{"formula": "reaction Rh(C2H4)2(acac)* → Rh(C2H4)2* + acac* on Rh(111) precovered with 10.2 O per nm²", "case": "1.57 nm² cell, acac: acetylacetonate", "xc": "harmonic transition-state theory on RPBE//rev-vdW-DF2", "remark": "includes a transfer of charge that depends on the cell, and is probably overstated; may be too fast, as any rise to the separated fragments isn't counted; the reactant is unbound in this method, so this means little", "log10 of the rate constant of the forward reaction in s⁻¹ at 200 °C": -5.7, "log10 of the rate constant of the forward reaction in s⁻¹ at 300 °C": -2.3, "log10 of the rate constant of the forward reaction in s⁻¹ at 400 °C": 0.1}
{"formula": "surface reaction CHCHC_ads → CHC_ads + CH_ads over Ir(100)", "xc": "harmonic transition-state theory on RPBE//rev-vdW-DF2", "log10 of the rate constant of the forward reaction in s⁻¹ at 200 °C": 2.6, "log10 of the rate constant of the forward reaction in s⁻¹ at 300 °C": 4.5, "log10 of the rate constant of the forward reaction in s⁻¹ at 400 °C": 5.8, "log₁₀(k_−1/s⁻¹), reverse step, per site with θ = 1 for each reacting adsorbate, T = 300 °C": -3.3}
{"formula": "CH3CH2I* → CH3CHI* + H*, Ru(0001), 1.9 chd nm⁻² precoverage", "case": "1.59 nm² cell, chd: 1,3-cyclohexadiene", "xc": "harmonic transition-state theory on rev-vdW-DF2", "remark": "this method missed its lab check on clean surfaces' barriers; only an estimate, as no saddle converged; further bonds break past the saddle", "log10 of the rate constant of the forward reaction in s⁻¹ at 200 °C": -0.8, "log10 of the rate constant of the forward reaction in s⁻¹ at 300 °C": 1.6, "log10 of the rate constant of the forward reaction in s⁻¹ at 400 °C": 3.3}
{"formula": "the reaction AlClI* → AlCl* + I* on Al-terminated NiAl(100)", "xc": "harmonic transition-state theory on r2SCAN+rVV10//rev-vdW-DF2", "remark": "the same calculation in rev-vdW-DF2 missed its lab check on barriers; the saddle is mainly another motion than the bond's breaking", "log10 of the rate constant of the forward reaction in s⁻¹ at 200 °C": 12.0, "log10 of the rate constant of the forward reaction in s⁻¹ at 300 °C": 12.1, "log10 of the rate constant of the forward reaction in s⁻¹ at 400 °C": 12.1, "log₁₀(k_−1/s⁻¹), reverse step, per site with θ = 1 for each reacting adsorbate, T = 300 °C": 5.5}
{"formula": "Mo((CH3)3CN)2Cl2* → Mo(CH3C(CH2)(CH3)N)((CH3)3CN)Cl2* + H* on Mo(110) with 14.3 Al nm⁻² preadsorbed", "case": "cell cross-section 1.75 nm^2", "xc": "harmonic transition-state theory on r2SCAN+rVV10//rev-vdW-DF2", "remark": "the same calculation in rev-vdW-DF2 missed its lab check on clean surfaces' barriers; an adsorbed state may be short-lived; it may split as it lands; may be too fast, as any rise to the separated fragments isn't counted", "log10 of the rate constant of the forward reaction in s⁻¹ at 200 °C": 4.6, "log10 of the rate constant of the forward reaction in s⁻¹ at 300 °C": 6.1, "log10 of the rate constant of the forward reaction in s⁻¹ at 400 °C": 7.1}
{"formula": "the reaction Co(CH3CH(CH3)NC(CH3)NC(CH3)CH3)* → Co* + CH3CH(CH3)NC(CH3)NC(CH3)CH3* on Co/Si-terminated CoSi(100)", "xc": "harmonic transition-state theory on r2SCAN+rVV10//rev-vdW-DF2", "remark": "the same calculation in rev-vdW-DF2 missed its lab check on barriers; the energy of spin polarization is rev-vdW-DF2's; the path may rise further; only an estimate, as no saddle converged; the slab's lower magnetic state isn't used", "log10 of the rate constant of the forward reaction in s⁻¹ at 200 °C": 1.0, "log10 of the rate constant of the forward reaction in s⁻¹ at 300 °C": 3.1, "log10 of the rate constant of the forward reaction in s⁻¹ at 400 °C": 4.6, "log₁₀(k_−1/s⁻¹), reverse step, per site with θ = 1 for each reacting adsorbate, T = 300 °C": 9.3}
{"formula": "dissociation of adsorbed Ni(PF3)4 into adsorbed Ni(PF3)3 and PF3 on the Ni/Si-terminated NiSi(111) surface bearing 2.6 H atoms per nm²", "case": "cell cross-section 1.54 nm^2", "xc": "harmonic transition-state theory on RPBE//rev-vdW-DF2", "remark": "may be too fast, as any rise to the separated fragments isn't counted; the reactant is unbound in this method, so this means little", "log10 of the rate constant of the forward reaction in s⁻¹ at 200 °C": -0.6, "log10 of the rate constant of the forward reaction in s⁻¹ at 300 °C": 1.9, "log10 of the rate constant of the forward reaction in s⁻¹ at 400 °C": 3.7}